DFT results

| Crystal | System | Method | Remark | Result |
|---|---|---|---|---|
| bare (110) face of molybdenum | reaction [C8H17O3P]H* + MoCl5 → [C8H17O3P]MoCl4* + HCl at a full inhibitor layer of octylphosphonic acid (bound by OctPO3H2 → PC8H18O3* + ½ H2; 5.9 per nm²), surface cell area 1.54 nm² | optB88-vdW//r2SCAN+rVV10 | not checked against measurements; from a constrained structure, not a true saddle | saddle-point energy relative to the isolated reactants 7.03 eV |
| amorphous SiO2 with 4.1 OH/nm² | reaction [C4H12NSi]* + RuCpEt(CO)2 → [C4H12NSi]Ru(C5H5)Et(CO)* + CO (RuCpEt(CO)2 = dicarbonyl(cyclopentadienyl)(ethyl)ruthenium) at a full inhibitor layer of bis(dimethylamino)dimethylsilane (bound by SiMe2(NMe2)2 + H* → SiC4H12N* + C2H7N; 2.1 per nm²), less one molecule per cell,, surface cell area 1.45 nm² | rev-vdW-DF2//r2SCAN+rVV10 | not checked against measurements; an unconfirmed saddle; one patch of a glass that a learned potential made; the reference layer relaxed to a lower form; the slab has a lower form | saddle-point energy relative to the isolated reactants 1.91 eV; activation barrier relative to the adsorbed state 2.63 eV |
| amorphous MoO3 with 4.1 OH per nm² (a model of molybdenum's native oxide) | reaction [C5H4N]H* + HfCl4 → [C5H4N]HfCl3* + HCl at a full inhibitor layer of pyridine (bound by pyridine → C5H4N* + H*; 2.0 per nm²), 1.46 nm² cell | optB88-vdW//r2SCAN+rVV10 | not checked against measurements; from a constrained structure, not a true saddle; one patch of a glass that a learned potential made | saddle-point energy relative to the isolated reactants -0.01 eV |
| bare NiSi(010) surface, indexed in Pnma with b as the shortest axis | reaction Hf(NMe2)4 → Hf(NMe2)3* + NMe2* (Hf(NMe2)4 = tetrakis(dimethylamido)hafnium) at a full inhibitor layer of butanethiol (bound by BuSH → C4H9S* + H*; 4.4 per nm²), less one molecule per cell,, surface cell area 1.13 nm² | r2SCAN+rVV10 | not checked against measurements; from a constrained structure, not a true saddle; the reference layer relaxed to a lower form; the slab has a lower form | saddle-point energy relative to the isolated reactants 3.04 eV; shift of the transition-state energy by the inhibitor, inhibited less uninhibited surface, each at its best site 5.67 eV |